First-principles data

[PBE] KNaNiF4 [Fmm2], -1.5% biaxial strain in the (001) plane: computed energy gap = 1.8 eV
[PBE] rhombohedral Sc3Y2GaN6 [R3, no. 146]: volume per atom = 15 Å³ per atom
[PBE] rhombohedral PbCdF4 [R-3m, no. 166]: volume per atom = 16 Å³ per atom
[PBE] rock-salt vanadium monohydride: density of electronic states g(E) within roughly 0.2 eV on either side of the Fermi level = 0.820 states/eV per atom, Fermi-surface average of v_F = 2.949 10⁵ m/s
[PBE+D3(BJ)] Mo3WS8 [Imm2]: largest S–ligand distance in the first coordination shell = 2.406 angstrom
[HSE06@PBE] monoclinic SnGeSi4O12 [C2, no. 5]: computed energy gap = 5.6 eV
[LDA] orthorhombic Mg3PAs [Pmm2, no. 25], (010) biaxial strain, ε = -1.5%: computed energy gap = 1.0 eV
[LDA] trigonal Ag3In [P-3m1, no. 164]: lowest zone-centre optic mode frequency (negative when imaginary) = 53.34 cm-1